DFT results

When YZrO3 (C2) is calculated with r2SCAN, the average Y Bader charge is 2.13 e, the average Zr Bader charge is 2.16 e and the average O Bader charge is -1.43 e.
We ran r2SCAN on orthorhombic NbPd6Cu5 intermetallic (Cmmm) and found that its average Nb Bader charge is 1.53 e, its average Pd Bader charge is -0.40 e and its average Cu Bader charge is 0.17 e.
We ran r2SCAN+rVV10 on rhombohedral Bi2Sb2Te3 (R-3m) and found that its average Bi Bader charge is 0.07 e, its average Sb Bader charge is 0.56 e and its average Te Bader charge is -0.42 e.
We ran r2SCAN+rVV10 on orthorhombic Ca3Rh intermetallic (Cmcm) and found that its average Ca Bader charge is 1.04 e and its average Rh Bader charge is -3.11 e.
When monoclinic Mg2TiO4 (magnesium titanium oxide) (C2) is calculated with r2SCAN, the average Mg Bader charge is 1.75 e, the average Ti Bader charge is 2.34 e and the average O Bader charge is -1.46 e.
When monoclinic NaCa2OsO6 (sodium calcium osmium oxide) (P21/c) is calculated with r2SCAN, the average Na Bader charge is 0.87 e, the average Ca Bader charge is 1.62 e, the average Os Bader charge is 2.76 e and the average O Bader charge is -1.14 e.
We ran r2SCAN+rVV10 on RbAgAl2Br8 (P-3) and found that its average Rb Bader charge is 0.89 e, its average Ag Bader charge is 0.56 e, its average Al Bader charge is 2.36 e and its average Br Bader charge is -0.77 e.
We ran r2SCAN+rVV10 on rhombohedral Ni2SnSe3 (nickel tin selenide) (R-3m) and found that its average Ni Bader charge is 0.28 e, its average Sn Bader charge is 0.70 e and its average Se Bader charge is -0.42 e.
We ran r2SCAN on RbNaPbF6 (P312) and found that its average Rb Bader charge is 0.94 e, its average Na Bader charge is 0.91 e, its average Pb Bader charge is 2.49 e and its average F Bader charge is -0.72 e.
When MnRhPtCu (Pmmm) is calculated with r2SCAN, the average Mn Bader charge is 0.97 e, the average Rh Bader charge is -0.37 e, the average Pt Bader charge is -0.80 e and the average Cu Bader charge is 0.20 e.
We ran r2SCAN+U+rVV10 on rhombohedral NaV3Cl8 (sodium vanadium chloride) (R-3m) and found that its average Na Bader charge is 0.86 e, its average V Bader charge is 1.57 e and its average Cl Bader charge is -0.70 e.
When monoclinic Cs3K2IrO6 (cesium potassium iridium oxide) (C2/m) is calculated with r2SCAN, the average Cs Bader charge is 0.83 e, the average K Bader charge is 0.84 e, the average Ir Bader charge is 2.37 e and the average O Bader charge is -1.09 e.